DFT results

Compound; Space group; System; Functional; Remark; Result
Rh₂In₃; -; slab cut parallel to the (0001) plane, roughly 11 Å in thickness, outermost In sites occupied by Ga; HSE06 hybrid DFT; -; density of states within about 0.2 eV of the Fermi level 0.407 states/eV per atom
YScPd2Ga2; P-3m1; (11-20) surface, 6.6 Å film; vdW-DF3-opt1; -; density of states within about 0.2 eV of the Fermi level 0.966 states/eV per atom
Fe₅Al₄Si(110); P4/mmm; 8.0 Å thick film; r2SCAN meta-GGA; -; "density of states within about 0.2 eV of the Fermi level 0.516 states/eV per atom; spin polarisation near the Fermi level -27.53 %; largest spin moment on one atom 2.701 μB"
IrCoGe₂(110); Fm-3m; 6.3 Å thick film; optB86b-vdW+SOC; doubtful; "density of states within about 0.2 eV of the Fermi level 0.677 states/eV per atom; largest spin moment on one atom 0.750 μB; largest orbital moment on one atom, in size 0.069 μB"
ordered InTe₀.₅Se₀.₅(11-20); R-3m; 8.5 Å thick film; HSE06 hybrid DFT; -; density of states within about 0.2 eV of the Fermi level 0.135 states/eV per atom
MoPtPd; -; slab cut parallel to the (110) plane, around 11 Å in thickness, indices relative to the ordered structure's axes; SG4; -; density of states within about 0.2 eV of the Fermi level 0.867 states/eV per atom
YbAuIn2; Cmcm; (001) surface, 15.0 Å film; r2SCAN meta-GGA; doubtful; density of states within about 0.2 eV of the Fermi level 0.445 states/eV per atom
YCuBi₂(100); P4/nmm; 6.7 Å thick film; N12; -; density of states within about 0.2 eV of the Fermi level 0.475 states/eV per atom